Computed values

Compound; Symmetry; Method; Bulk modulus [GPa]; expt.
Ag2CuSnTe4; I-42m, tetragonal; r2SCAN+rVV10; 50; -
Al5Pt4Y2; Fmmm, orthorhombic; r²SCAN; 136; -
B6Ni3Sc2; Cmmm, orthorhombic; r²SCAN; 213; -
magnesium selenite; Pnma, orthorhombic; r²SCAN; 94; -
AgTa2Te4; Pm; r2SCAN+rVV10; 59; -
PdScSn4; I4/mcm, tetragonal; r²SCAN; 74; -
beta-brass (CuZn); Pm-3m; r²SCAN; 136; bulk modulus 116.2 GPa (298 K, adiabatic)
GeSiTe3; P-31m, trigonal; r2SCAN+rVV10; 31; -
HfNbSe4; C2/m, monoclinic; r2SCAN+rVV10; 39; -
ZrCr2; Cmcm; r²SCAN; 81; ZrCr2 (C15, Fd-3m): bulk modulus 162 GPa
Ga4IrRu2; I4/mmm, tetragonal; r²SCAN; 195; -
CaCr2O6; C2/m, monoclinic; r2SCAN+U; 38; -
Li5La5Si4N12; P-4b2; r²SCAN; 137; -
Ca2NiSr; C2/m, monoclinic; r²SCAN; 21; -
Cu2O4Y; I41/a, tetragonal; r²SCAN; 175; -
HfPdAs; P-62m; r²SCAN; 158; -